Calculated properties

trigonal HfO<sub>6</sub>Pd<sub>2</sub> (P-31m)
functional: vdW-DF
remark: without LO-TO splitting
ω<sub>max</sub>(Γ): 670 cm^-1

hexagonal PdS<sub>2</sub>V (P-6m2)
functional: MACE-MPA-0 (machine-learned potential)
remark: without LO-TO splitting
ω<sub>max</sub>(Γ): 406 cm^-1

CdZnSnSe4 (I-4)
functional: PET-OMat-S (machine-learned potential)
remark: without LO-TO splitting
ω<sub>max</sub>(Γ): 227 cm^-1

triclinic C<sub>16</sub>H<sub>8</sub>N<sub>2</sub> (P-1)
functional: rVV10
remark: without LO-TO splitting
ω<sub>max</sub>(Γ): 3124 cm^-1

rhombohedral Cu<sub>2</sub>Fe<sub>3</sub> (R-3m)
functional: EAM (force field)
remark: not the ground state; without LO-TO splitting
ω<sub>max</sub>(Γ): 254 cm^-1

rhombohedral DyInSe<sub>2</sub> (R-3m)
functional: MACE-MPA-0 (machine-learned potential)
remark: without LO-TO splitting
ω<sub>max</sub>(Γ): 170 cm^-1

AsSeF (P21)
functional: HSE06+D3(BJ)
remark: without LO-TO splitting
ω<sub>max</sub>(Γ): 583 cm^-1

monoclinic Pb<sub>5</sub>S<sub>2</sub>Se<sub>4</sub>Sn (C2/m)
functional: PET-MAD-S 1.6 (machine-learned potential)
remark: without LO-TO splitting
ω<sub>max</sub>(Γ): 185 cm^-1

hexagonal C<sub>2</sub>CrMo (P-6m2)
functional: DFT-HSE06
remark: without LO-TO splitting
ω<sub>max</sub>(Γ): 744 cm^-1

cubic In<sub>2</sub>Rh (Fm-3m)
functional: PET-MAD-S 1.6 (machine-learned potential)
remark: without LO-TO splitting
ω<sub>max</sub>(Γ): 160 cm^-1

NaSnCl3 (Pm)
functional: DFT-PBEsol
remark: without LO-TO splitting
ω<sub>max</sub>(Γ): 213 cm^-1

orthorhombic Co<sub>2</sub>Fe<sub>3</sub>NiPt<sub>6</sub> (Amm2)
functional: EAM (force field)
remark: without LO-TO splitting
ω<sub>max</sub>(Γ): 240 cm^-1

rhombohedral Co<sub>2</sub>Pd<sub>3</sub>Pt<sub>5</sub>Si<sub>5</sub> (R3m)
functional: PET-OMat-S (machine-learned potential)
remark: without LO-TO splitting
ω<sub>max</sub>(Γ): 415 cm^-1

rhombohedral Ga<sub>4</sub>HgP<sub>4</sub>Te (R3m)
functional: MACE-MPA-0 (machine-learned potential)
remark: without LO-TO splitting
ω<sub>max</sub>(Γ): 352 cm^-1

MoNi3 (Pm-3n)
functional: DFT-HSE06
remark: without LO-TO splitting
ω<sub>max</sub>(Γ): 408 cm^-1

La4Y4SnGe3C2 (Amm2)
functional: MACE-MPA-0 (machine-learned potential)
remark: without LO-TO splitting
ω<sub>max</sub>(Γ): 513 cm^-1